{"compound": "LiHf3N4", "space_group": "R-3m", "method": "r²SCAN", "magnetic moment per atom [μB per atom]": 0.00}